Computed values

At the HSE06 level, cubic CsRbNaYCl₆ in #216 (biaxially strained by -1.6% in the (001) plane) shows a calculated E_gap of 6.5 eV.